{"compound": "cobalt monosilicide (CoSi)", "space_group": "P213", "system": "unsupported (111) film with a thickness of 0.76 nm, made, 12 atomic layers, inequivalent faces, top face Co-terminated and cut 0.71 Å above the next Si layer, with an ordered N overlayer of 3 atoms/nm² on the top face", "method": "r2SCAN", "remark": "magnetic here, unlike the bulk, perhaps spuriously", "relaxed interlayer spacing (layers 1 and 2 from the top) [Å]": 0.244, "relaxed interlayer spacing (layers 2 and 3 from the top) [Å]": 0.977, "relaxed interlayer spacing (layers 3 and 4 from the top) [Å]": 0.881}
{"compound": "osmium monosilicide (OsSi)", "space_group": "Pm-3m", "system": "unsupported (110) film with a thickness of 0.62 nm, made, 3-layer slab", "method": "r2SCAN", "relaxed interlayer spacing (layers 1 and 2 from the top) [Å]": 2.050, "relaxed interlayer spacing (layers 2 and 3 from the top) [Å]": 2.049}
{"compound": "titanium disilicide (TiSi2)", "space_group": "Fddd", "system": "unsupported (010) film with a thickness of 3.09 nm, made, thickness of 45 atomic layers, both outermost layers Si, each 0.72 Å from the subsurface Ti layer as cut, lattice parameters ordered a < b < c", "method": "r2SCAN", "relaxed interlayer spacing (layers 1 and 2 from the top) [Å]": 0.597, "relaxed interlayer spacing (layers 2 and 3 from the top) [Å]": 0.672, "relaxed interlayer spacing (layers 3 and 4 from the top) [Å]": 0.480}